Calculated properties

Task: estimate the rev-vdW-DF2 result for the transition state for diffusion of B into the W(100) surface (1.2 B atoms/nm², between its most stable site up to 2.15 Å deep and that 2.15 to 4.3 Å deep).
Answer: largest host-lattice atomic displacement u_max 0.42 Å and host strain energy E_strain 2.63 eV

Q: What does rev-vdW-DF2 give for subsurface interstitial P under the Si-terminated ZrSi2(021) surface (axes c < a < b, 1.6 P atoms/nm², most stable site up to 2.58 Å deep) (remark: a whole plane shifted sideways, so it may depend on the slab's size; metastable, as a structure with a displaced host atom lies over 1 eV lower)?
A: The largest host-lattice atomic displacement u_max is 1.10 Å and the host strain energy E_strain is 3.08 eV.

Task: estimate the rev-vdW-DF2 result for sub-surface interstitial S below Ni(100) in its ferromagnetic state (most stable subsurface site at depths of 2.15 to 4.3 Å, 1.8 S per nm²) (remark: a host atom moved far off its site).
Answer: largest host-lattice atomic displacement u_max 1.36 Å and host strain energy E_strain 2.65 eV

Task: estimate the rev-vdW-DF2 result for the transition state for P penetration into the Al-terminated Al3Ti(110) surface (between the most favorable on-surface site and the most favorable site in the first 2.15 Å below the surface, 1.4 P atoms/nm²) (remark: the saddle leads to a state with a displaced host atom).
Answer: largest host-lattice atomic displacement u_max 0.94 Å and host strain energy E_strain 2.56 eV

Q: What does rev-vdW-DF2 give for H adsorbed on Al-terminated NiAl(100) (H coverage 10.6 atoms/nm² (7 per cell), most weakly bound adatom at its most stable site, the rest staying adsorbed)?
A: The greatest distance moved by a host atom under the combined influence of the cell's H atoms is 0.19 Å and the host-lattice strain energy per cell due to all H atoms is 0.24 eV.

Task: estimate the rev-vdW-DF2 result for C/TiSi(210) (Si–Ti-terminated surface) (axes b < c < a, 1.0 C atoms/nm², most stable site).
Answer: largest host-lattice atomic displacement u_max 0.83 Å and host strain energy E_strain 1.45 eV

Task: estimate the rev-vdW-DF2 result for the saddle-point configuration for an inward N hop at the Mo(111) surface (the weakest-bound atom of a 9.7 N atoms/nm² adlayer (5 per cell), others kept on the surface, between its most stable site within 2.15 Å below the surface and that 2.15–4.3 Å deep) (remark: the layer reconstructs the surface, and other reconstructions may be lower; a whole plane shifted sideways, so it may depend on the slab's size; the saddle leads to a state with another adatom moved).
Answer: greatest distance moved by a host atom under the combined influence of the cell's N atoms 2.64 Å and host-lattice strain energy per cell due to all N atoms 5.33 eV

Q: What does rev-vdW-DF2 give for S occupying an interstitial site under the (131) surface of TiSi2 in the C54 structure with mixed Si/Ti termination (cell axes ordered a < b < c, 1.4 S/nm², most stable subsurface site (2.15–4.3 Å)) (remark: a host atom moved far off its site; metastable, as a structure with a displaced host atom lies over 1 eV lower)?
A: The largest host-lattice atomic displacement u_max is 1.31 Å and the host strain energy E_strain is 3.52 eV.

Task: estimate the rev-vdW-DF2 result for atomic H on the Mo/Si-terminated tetragonal MoSi2(110) surface (lowest-energy site at a coverage of 1.9 H/nm²).
Answer: largest host-lattice atomic displacement u_max 0.04 Å and host strain energy E_strain 0.02 eV

Task: estimate the rev-vdW-DF2 result for O absorbed interstitially just under the (10-11) surface of Ru (1.5 oxygen atoms per nm², in the most stable of the sites lying up to 2.15 Å under the surface).
Answer: largest host-lattice atomic displacement u_max 0.56 Å and host strain energy E_strain 1.99 eV

Task: estimate the rev-vdW-DF2 result for F at a subsurface interstitial site of the Ni/Si-terminated NiSi(010) surface (with b < a < c, 5.2 F/nm² adsorbed layer (3 per cell), its most weakly bound atom at the lowest-energy site at depths up to 2.15 Å, the rest of the layer staying on the surface) (remark: a host atom moved far off its site; metastable, as a structure with a displaced host atom lies lower).
Answer: greatest distance moved by a host atom under the combined influence of the cell's F atoms 1.45 Å and host-lattice strain energy per cell due to all F atoms 2.00 eV

Task: estimate the rev-vdW-DF2 result for atomic Si on the Rh(110) surface (1.6 Si atoms/nm², most stable site).
Answer: largest host-lattice atomic displacement u_max 0.12 Å and host strain energy E_strain 0.15 eV

Q: What does rev-vdW-DF2 give for H at a subsurface interstitial site of the Al/Ru-terminated RuAl(110) surface (most stable subsurface site at depths of 2.15 to 4.3 Å, 1.3 H per nm²)?
A: The largest host-lattice atomic displacement u_max is 0.12 Å and the host strain energy E_strain is 0.20 eV.